{"formula": "intermetallic La3Ni", "sg": "Pnma, no. 62", "xc": "DFT-r2SCAN", "a-axis length [Å]": 7.121, "b lattice parameter [Å]": 10.279, "lattice constant c [Å]": 6.694}
{"formula": "Cs2HfF6", "sg": "P-3m1", "xc": "r²SCAN0", "remark": "without LO-TO splitting", "top zone-centre optical mode [cm-1]": 595}